Computed values

tetragonal (P42/nmc) ZrO2 with N on 3.12% of the anion sites and F on 3.12% of the anion sites, stress-free, Zr32O60N2F2 cell
functional: DFT (PBEsol)
remark: the same calculation in r2SCAN+rVV10 missed its lab check
relative energy (polar Pca2_1 phase = 0): 31.9 meV per formula unit